Computed values

Q: What does r2SCAN+rVV10 give for initially bare CoSi2(111), ending in a Si-Co-Si trilayer, after adsorbing 16.4 N per nm² (1.10 nm² cell) (remark: a rebuilt layer, which a real surface needn't reach; from a provisional projection; r2SCAN+rVV10's magnetism here may be an artefact)?
A: The ⟨ICOHP⟩ of intact Si–Co back bonds before modification (lifted surface Si bearing 3 added N) is -1.74 eV and the average ICOHP(Si–Co) after modification over the back bonds that remain intact for a lifted surface Si bound to 3 added N is -2.57 eV.